Computed values

When BaNb2O3(PO4)2 (R-3c, rhombohedral) is calculated with Boltzmann equation in r2SCAN, the off-diagonal fraction κ_OD/κ_L at 300 K (BTE, r2SCAN) is 32.17 %, the ratio of the largest to the smallest principal lattice thermal conductivity at 300 K calculated with r2SCAN is 1.43, the κ_lat along the lowest-conductivity axis (T = 300 K, r²SCAN) is 1.19 W m-1 K-1, the mean phonon Γ/ω (r2SCAN, 300 K) is 3.7 % and the isotropic average of the lattice thermal conductivity tensor at 300 K (Boltzmann transport, r2SCAN meta-GGA) is 1.53 W m-1 K-1. When the (1-11) surface of Sr6Nb2O11 (P1) is calculated with r2SCAN meta-GGA (remark: may be polar), the surface formation energy is 1.11 J m-2.